TASK predicts that a Si vacancy near the SiO2/4H-SiC(11-20) interface (site bonded to 3 C + 1 O, 4H-SiC region, 0.7 Å from interface 2) (remark: one site in one model; the defect moves or rebonds away from this site; includes a wider rearrangement of the stack; not converged with the cell's size; the same calculation in HSE06 missed its lab check) has an E(+2/+1) − E_V in terms of the 4H-SiC valence band edge of 0.98 eV.